DFT (r2SCAN) predicts that a neutral P antisite on the In site (site 1 of 2) in indium gallium aluminum phosphide InGaAlP3 (space group P1) (24-atom supercell) has an average displacement of first-nearest-neighbor atoms away from the defect site of 0.015 angstrom and a maximum host-atom displacement of 0.828 angstrom. DFT (r2SCAN) predicts that the neutral Ti vacancy (7-fold site) in Ti-Ir-Co compound Ti4Ir2Co (space group R-3m) (28-atom supercell) has an average displacement of first-nearest-neighbor atoms away from the defect site of 0.046 angstrom and a maximum host-atom displacement of 0.144 angstrom.